We ran r²SCAN on an O atom (bonded to 1 In, 1 Ga and 1 Zn; 3.41 Å from the defect) at interstitial H (charge -1; as H on metal; nearest metals Ga at 1.6 Å, Zn at 2.9 Å, Ga at 3.2 Å, In at 3.2 Å and Ga at 3.3 Å) in a-InGaZnO₄ (remark: such values missed their lab check; a learned potential made the glass; usually not the lowest form at this charge) and found that its ¹⁷O quadrupole coupling C_Q (eQV_zz/h) is 5.18 MHz and its EFG tensor asymmetry is 0.28.